Computed values

## cubic aluminium fluoride, (111) plane strained biaxially by -0.75%
DFT-PBEsol results
strain energy: 1.143 meV atom⁻¹
half-trace of the in-plane stress tensor (compression negative): -1.607 GPa

## 27R-silicon carbide, uniaxial strain ∥ [1-100]: +1.5%
Tersoff (force field) results
strain energy: 3.233 meV atom⁻¹
applied uniaxial stress (σ > 0 for tension): 6.662 GPa

## monoclinic CuGaSeTe [Cc], (100) plane strained biaxially by +2%, remaining dimensions unchanged
PET-OMAD-S (machine-learned potential) results
strain energy: 8.149 meV atom⁻¹
half-trace of the in-plane stress tensor (compression negative): 2.582 GPa

## HfTi7Si7Ge [Pm], +4.5% biaxial strain in the (001) plane, other dimensions held
PET-OMat-S (machine-learned potential) results
strain energy: 58.96 meV atom⁻¹
half-trace of the in-plane stress tensor (compression negative): 12.25 GPa

## tetragonal HfZrGe2O8 [I-4], (001) plane strained biaxially by -0.75%
SevenNet-0 (machine-learned potential) results
strain energy: 1.556 meV atom⁻¹
half-trace of the in-plane stress tensor (compression negative): -3.139 GPa

## monoclinic Cd2Hg2STe3 [Pm], (100) plane strained biaxially by -2.4%
Stillinger-Weber (force field) results
strain energy: 6.804 meV atom⁻¹
half-trace of the in-plane stress tensor (compression negative): -1.489 GPa

## rhombohedral Ga2AlN3 [R3], (0001) plane strained biaxially by +2.4%, remaining dimensions unchanged
DFT-PBE results
strain energy: 17.66 meV atom⁻¹
half-trace of the in-plane stress tensor (compression negative): 9.809 GPa

## α-Si3N4 [P31c], +0.5% biaxial strain in the (0001) plane
PET-OMat-S (machine-learned potential) results
strain energy: 0.716 meV atom⁻¹
half-trace of the in-plane stress tensor (compression negative): 2.220 GPa

## monoclinic Ge3Si3N8 [C2], (001) plane strained biaxially by +3%
DFT-PBEsol results
strain energy: 26.48 meV atom⁻¹
half-trace of the in-plane stress tensor (compression negative): 13.19 GPa

## monoclinic TaNbSb2O10 [Pm], (100) plane strained biaxially by -1.5%
PET-OMAD-S (machine-learned potential) results
strain energy: 7.313 meV atom⁻¹
half-trace of the in-plane stress tensor (compression negative): -5.452 GPa

## chalcostibite-type copper antimony diselenide, (001) plane strained biaxially by +3%, remaining dimensions unchanged
MACE-MPA-0 (machine-learned potential) results
strain energy: 12.73 meV atom⁻¹
half-trace of the in-plane stress tensor (compression negative): 2.539 GPa

## trigonal In4Ga3AlN8 [P3m1], (11-20) plane strained biaxially by -1.5%
DFT-PBEsol results
strain energy: 5.523 meV atom⁻¹
half-trace of the in-plane stress tensor (compression negative): -4.316 GPa